First-principles data

crystal & symmetry & theory & volume [A^3/atom] \\
\hline
Ba$_2$MgAu$_4$Ge$_3$ & P$\bar{4}$m2, #115 & r²SCAN & 23 \\